First-principles data

Compound	Case	Method	Remark	Length of the new H-O bond in the product [Å]	Length of the new S-Si bond in the product [Å]
dried amorphous SiO₂ with 1.4 × 10¹⁴ free OH/cm² and strained, exposed surface Si	reaction BuSH → SBu* + H* (by S-H scission, opening one of the surface's Si-O bonds; BuSH = butanethiol), 1.45 nm² surface unit cell	r²SCAN+rVV10	one patch of a glass that a learned potential made; the slab has a lower form	0.97	2.11